Calculated properties

| Crystal | Symmetry | Case | Theory | Remark | Overall reaction energy per atom removed [eV] |
|---|---|---|---|---|---|
| solid MgO | Fm-3m | etch reaction MgO(s) + 2 Hdmae(g) → Mg(dmae)2(g) + H2O(g) (dmae = 2-dimethylaminoethoxide) | rev-vdW-DF2//r²SCAN+rVV10 | only r2SCAN+rVV10 has a lab check's verdict | 1.55 |
| solid PbF₂ | Fm-3m | etch reaction PbF2(s) + NH3(g) → PbF2(NH3)(g) | ωB97M-V//r²SCAN+rVV10 | only r2SCAN+rVV10 has a lab check's verdict | 1.60 |
| solid LaF₃ | P-3c1 | etch reaction LaF3(s) + 2 PEt3(g) → LaF3(PEt3)2(g) | r²SCAN+rVV10 | - | 2.81 |
| solid Al₂O₃ | R-3c | etch reaction 1/2 Al2O3(s) + 3 HCl(g) + 2 CH3CN(g) → AlCl3(CH3CN)2(g) + 1.5 H2O(g) | RPBE//r²SCAN+rVV10 | only r2SCAN+rVV10 has a lab check's verdict | -0.60 |
| bulk PdCl2 | Pnnm | etch reaction PdCl2(s) + DME(g) → PdCl2(DME)(g) (DME = 1,2-dimethoxyethane) | rev-vdW-DF2//r²SCAN+rVV10 | only r2SCAN+rVV10 has a lab check's verdict | 0.87 |
| bulk InF3 | R-3c | etch reaction InF3(s) + 2 NMe3(g) → InF3(NMe3)2(g) | rev-vdW-DF2//r²SCAN+rVV10 | only r2SCAN+rVV10 has a lab check's verdict | 0.11 |
| solid CaF₂ | Fm-3m | etch reaction CaF2(s) + 2 HBr(g) → CaBr2(g) + 2 HF(g) | ωB97M-V//r²SCAN+rVV10 | only r2SCAN+rVV10 has a lab check's verdict | 3.85 |
| GaF₃(011̄2) surface with one added formula unit of GaF₃ | - | reaction Ga* + 3 F* + Zn(C2H5)2(g) → GaF2(C2H5)(g) + ZnF(C2H5)(g) at the added Ga atom (originally bonded to 6 F), in-plane supercell area: 2.01 nm2 | r²SCAN+rVV10 | this method missed its lab check on which materials etch | 2.27 |
| α-AlF₃(011̄2), five-coordinated site | - | reaction Al* + 3 F* + CF3COOH(g) → Al vacancy + AlF2(CF3COO)(g) + HF(g) at a top Al atom (originally bonded to 5 F), in-plane supercell area: 1.92 nm2 | ωB97M-V//r²SCAN+rVV10 | r2SCAN+rVV10 missed its lab check on which materials etch | 5.25 |
| surface-fluorinated monoclinic ZrO₂(1̄11) (F coverage: 18.0 atoms/nm²) | - | reaction Zr* + 4 F* + H(Me2amd)(g) → Zr vacancy + ZrF3(Me2amd)(g) + HF(g) (Me2amd = N,N'-dimethylacetamidinate) at a top Zr atom (originally bonded to 6 F; already out on the surface, 6.4 Å from its lattice site), with surface reconstruction, 1.33 nm² surface cell | r²SCAN+rVV10 | this method missed its lab check on which materials etch; the surface has many rebuilt forms, and lower ones may exist; the surface is metastable, as it has a lower form | 2.83 |
| MnCl₂(101̄4) | - | reaction Mn* + 2 Cl* + 2 CH3COOH(g) → Mn vacancy + Mn(CH3COO)2(g) + 2 HCl(g) at a top Mn atom (originally bonded to 5 Cl), in-plane supercell area: 1.58 nm2 | ωB97M-V//r²SCAN+rVV10 | r2SCAN+rVV10 missed its lab check on which materials etch | 3.35 |
| β-ZrF₄(100) with one added ZrF₄ unit | - | reaction Zr* + 4 F* + 3 Hdmae(g) → ZrF(dmae)3(g) + 3 HF(g) (dmae = 2-dimethylaminoethoxide) at the added Zr atom (originally bonded to 6 F), in-plane supercell area: 1.54 nm2 | ωB97M-V//r²SCAN+rVV10 | r2SCAN+rVV10 missed its lab check on which materials etch | 1.97 |